Compound, System, Theory, Remark, "E_DW (shear wall, FK model) [eV/nm]", FK-model line energy of a tensile stacking boundary [eV/nm], Tensile domain wall width (Frenkel-Kontorova model) [nm]
a parallel bilayer of BN sliding from Ab Bc to Ab Ca stacking, "at +1% biaxial strain, sites lettered from the bottom, anions in capitals", rev-vdW-DF2, not checked against measurements; sensitive to the choice of valence shells, 0.708, 1.114, 10.75
an antiparallel bilayer of PtS2 sliding from AbC AcB to AbC BaC stacking, "under a vertical pressure of 2 GPa, sites lettered from the bottom, anions in capitals", optB86b-vdW, not checked against measurements; sensitive to the choice of valence shells, 1.183, 1.970, 3.82
"antiparallel-stacked HfSe2 bilayer (interlayer sliding, AbC AcB → AbC BaC)", "biaxial strain ε = -2%, site order: bottom to top, uppercase = anion", r2SCAN+rVV10, not checked against measurements, 0.680, 1.087, 7.62
"sliding vdW homobilayer of InSe (0° twist, initial stacking AbbA BccB, final stacking AbbA CaaC)", "0.5 GPa pressure applied perpendicular to the layers, first letter is the lowest site, anion sites in capitals", r2SCAN+rVV10, not checked against measurements, 0.745, 1.253, 5.30
"2L WSe2 (R-type, AbA BcB → AbA CaC sliding)", "0.5 GPa pressure applied perpendicular to the layers, first letter is the lowest site, anion sites in capitals", r2SCAN+rVV10, not checked against measurements, 0.995, 1.570, 6.36
parallel-aligned bilayer H-MoTe2 during the sliding transition from AbA-BcB to AbA-CaC, "8 GPa pressure applied perpendicular to the layers, first letter is the lowest site, anion sites in capitals", rev-vdW-DF2, not checked against measurements; sensitive to the choice of valence shells, 1.840, 2.949, 2.55